First-principles data

a threefold-coordinated Ge atom with one dangling bond and three Ge neighbours, near the interface between GeO2 and Ge(111) (0.9 Å into the Ge from interface 2, total charge 0, reaction: Ge• + H2 → Ge-H + H) was studied in RPBE (remark: one path at one site in one model; the released atom ends up bonded, not free; not checked against measurements), where its energy of the initial state relative to the neutral dangling bond alone and H2 in the gas equals 0.34 eV, its energy of the transition state relative to the neutral dangling bond alone and H2 in the gas equals 1.93 eV and its energy of the final state relative to the neutral dangling bond alone and H2 in the gas equals 1.07 eV.